optB88-vdW on rev-vdW-DF2 geometries gives an ordered monolayer of the carboxylic acid C11H5F17O2 (R-COOH → RCOO* + ½ H2, R = 1H,1H,2H,2H-perfluorodecyl) on bare Au(111) (2.29 molecules per nm², 1 per cell) (remark: this kind of calculation missed its lab check; such changes were mostly too negative; noisy by about 0.05 eV; without the herringbone reconstruction) a work function difference (coated minus uncoated) of 0.72 eV.
r²SCAN+rVV10 on rev-vdW-DF2 geometries gives an ordered monolayer of the alkene C10H20 (Si-H* + R-CH=CH2 → Si-CH2CH2R*, R = octyl) on Si(110) with a full monolayer of atomic H in atop positions (surface density 3.19 molecules per nm², 2 in each cell) (remark: this kind of calculation missed its lab check; such changes were mostly too negative) a change in work function after coating, taken as the vacuum-level step with band bending neglected of -0.54 eV.
r²SCAN+rVV10 on rev-vdW-DF2 geometries predicts that an ordered monolayer of C6H6O (R-OH → RO* + ½ H2, R = phenyl) on bare Ir(111) surface (surface density 3.93 molecules per nm², 2 in each cell) (remark: this kind of calculation missed its lab check; such changes were mostly too negative; a ring has leant over, and binds through its carbons) has a work function difference (coated minus uncoated) of -1.21 eV.
r²SCAN+rVV10 on rev-vdW-DF2 geometries gives an ordered monolayer of the carboxylic acid C12H25NO2 (R-COOH → RCOO* + ½ H2, R = 11-aminoundecyl) on bare Ag(111) surface (surface density 3.97 molecules per nm², 2 in each cell) (remark: this kind of calculation missed its lab check; such changes were mostly too negative) a work function difference (coated minus uncoated) of -0.91 eV.